Calculated properties

Compound  Theory  Remark  Enthalpy change of the reaction at 298 K [eV]
reaction 2/3 Al(CH3)3(g) + MoI4(g) → Mo(s) + 2/3 AlI3(g) + 2 CH3I(g)  ωB97M-V with measured sublimation enthalpies  this method missed its lab check  -1.94
reaction Rh(CH2CHCH2)3(g) + 51/2 H2O2(g) → Rh(s) + 9 CO2(g) + 33 H2O(g)  ωB97M-V with measured sublimation enthalpies  this method missed its lab check  -85.39
reaction 4/3 AlH3(N(CH3)3)(g) + RuCl4(g) → Ru(s) + 4/3 AlCl3(g) + 4/3 N(CH3)3(g) + 2 H2(g)  ωB97M(2) with measured sublimation enthalpies  the same calculation in ωB97M-V missed its lab check  -6.55
reaction Ir(CH2CHCHCH2)Cp(g) + 18 H2O(g) → Ir(s) + 9 CO2(g) + 47/2 H2(g)  ωB97M-V with measured sublimation enthalpies  this method missed its lab check  6.16